DFT results

According to PET-OMat-S (machine-learned potential), Ba$_2$Au$_5$SbAs$_2$ (P-4m2, tetragonal) (remark: doubtful: the cell and its end members may not have kept one structure) has a ΔH$_{mix}$ relative to Ba$_2$Au$_5$As$_3$ (P-4m2) and Ba$_2$Au$_5$Sb$_3$ (P-4m2) of 13.54 meV per atom.